DFT results

Within HSE, the Nb-Ni-Rh-Al compound NbNiRhAl3 (I4/mmm, #139) is found to have an energy of formation of -0.8 eV/atom.